Computed values

compound & space group & method & R(450 nm) [%] & R(550 nm) [%] & R(633 nm) [%] & R(650 nm) [%] \\
\hline
Ba$_{3}$Pd$_{4}$Sn$_{4}$ & Immm, No. 71 & r2SCAN & 41 & 59 & 61 & 61 \\
TaAlGe & F222, No. 22 & r2SCAN & 44 & 49 & 51 & 51 \\
Sc$_{2}$Pd$_{5}$Sn & Pbam, No. 55 & r2SCAN & 52 & 52 & 52 & 52 \\
CaNbO$_{3}$ & Pnma, No. 62 & r2SCAN & 5 & 3 & 43 & 49 \\
Ni$_{3}$In & I4/mmm, No. 139 & r2SCAN & 50 & 60 & 66 & 67 \\
Sc$_{3}$RhPt$_{2}$Ga$_{3}$ & P-62m, No. 189 & r2SCAN & 45 & 50 & 48 & 48 \\
Ti$_{3}$Pt$_{3}$Al$_{2}$ & P6$_{3}$/mcm, No. 193 & r2SCAN & 54 & 54 & 57 & 57 \\
Mg$_{2}$Pd$_{8}$Bi & Immm, No. 71 & r2SCAN & 53 & 58 & 61 & 62 \\